crystal, space group, case, expt., theory, energy of formation [eV per atom]
cubic Rh-Sn compound RhSn2, No. 225, -, -, r2SCAN, -0.4
trigonal YHf2N3 (yttrium hafnium nitride), No. 164, -, -, r2SCAN, -1.9
Co2As2O7, P21/c, -, -, r²SCAN+U, -1.4
Ag2GaAlTe4, I-4, -, -, HSE06, -0.5
CeSiO, R-3m, -, -, r2SCAN, -2.3
orthorhombic Sm-Pd-Ga compound SmPd2Ga, No. 62, -, -, r2SCAN, -0.9
rhombohedral Mg-Ag compound Mg3Ag4, No. 148, -, -, r2SCAN, -0.2
tetragonal Th-Ni-Zn compound ThNi2Zn9, No. 141, -, -, r2SCAN, -0.3
rutile hafnium dioxide, -, -, "HfO2 (monoclinic, P21/c): formation enthalpy -1113 kJ/mol (298 K)", HSE06, -3.6
orthorhombic perovskite bismuth indate, No. 33, -, -, r²SCAN+rVV10, -1.6
rhombohedral V4C3H, No. 166, -, -, r2SCAN, -0.6
triclinic Ca7SnTa12O38 (calcium tin tantalum oxide), No. 1, spin polarization neglected, -, r²SCANh, -3.1
Zr5AlSn3, P63/mcm, -, -, r2SCAN, -0.7
orthorhombic Tl2CuNbS4 (thallium copper niobium sulfide), No. 70, -, -, r2SCAN, -0.8
half-Heusler ScAuSn, F-43m, -, -, HSE06, -0.8
cubic Eu3HgO (europium mercury oxide), No. 221, -, -, r2SCAN, -1.5
monoclinic BaBi2O4 (barium bismuth oxide), No. 12, -, -, r²SCAN+rVV10, -1.9
trigonal ordered Ge0.125Si0.875O2, No. 152, -, -, r2SCAN, -2.9
LuCuO2, R-3m, -, -, r2SCAN, -2.3
monoclinic Sn2(BF4)F3, No. 14, -, -, r²SCAN+rVV10, -2.7
orthorhombic dizinc stannate (Zn2SnO4), No. 62, -, -, r2SCAN, -1.5
RbAg3Te2, C2/m, -, -, HSE06+D3, -0.5
Sc2SbS, R-3m, -, -, r²SCAN+rVV10, -1.6
CuInSnS4, I-4, -, -, r2SCAN, -0.5
trigonal Ba-Pd-Ag compound Ba6Pd2Ag, No. 162, -, -, r2SCAN, -0.3
LuNbGe, P4/nmm, -, -, r²SCAN+rVV10, -0.7
cubic Fe-Rh compound Fe7Rh, No. 229, -, -, r2SCAN, -0.1
fcc Y, Fm-3m, no spin, -, r2SCAN, 0.1
orthorhombic Sr2CuGeSi2, No. 69, -, -, PBEsol, -0.5
triclinic Sc11Ga20TcO48 (scandium gallium technetium oxide), No. 1, -, -, r2SCAN, -2.6
orthorhombic Ba4CaPdSi8B4O28, No. 42, -, -, PBE0, -2.9
rhombohedral ErBiO3 (erbium bismuth oxide), No. 161, -, -, r2SCAN, -2.6